Simulation summary

When YPt2Sn2 [I4/mmm] is calculated with HSE06, the mean density of states in a window of roughly ±0.2 eV centred on EF is 0.378 states/eV per atom.